Simulation summary

We ran r²SCAN on Mo2O7Sr [P21/c] (temperature: 300) and found that its lattice thermal conductivity along the most conductive direction at 300 K (BTE, r2SCAN) is 0.92 W/mK, its lattice contribution to the thermal conductivity at 300 K (directional average, single isotope per element, r2SCAN + BTE) is 0.77 W/mK, its relative weight of four-phonon processes in the scattering of heat-conducting phonons at 300 K (r2SCAN Boltzmann transport) is 30.7 %, its phonon MFP at 50% of cumulative κL at 300 K from the Boltzmann transport equation with r2SCAN is 4.0 nm, its aa component of the lattice thermal conductivity tensor at 300 K (BTE with r2SCAN force constants) is 0.90 W/mK and its lattice thermal conductivity along the b axis at 300 K (BTE, r2SCAN) is 0.63 W/mK.